Computed values

Crystal, Symmetry, Functional, Remark, top zone-centre optical mode [cm-1]
GaSc5N6, C2/m, MACE-MPA-0 (machine-learned potential), without LO-TO splitting, 629